When a molybdenum adatom on cobalt (10-10) is calculated with RPBE (remark: functionals disagree on its spin), the shortest adatom–Co bond length at the global-minimum site is 2.31 Å, the adatom height at the lowest-energy site, relative to the outermost atom of the clean surface is 1.25 Å, the Bader partial charge at the energetically preferred site is 0.34 e and the abs(ms) of the adatom from Hirshfeld partitioning, lowest-energy adsorption site is 1.04 μB.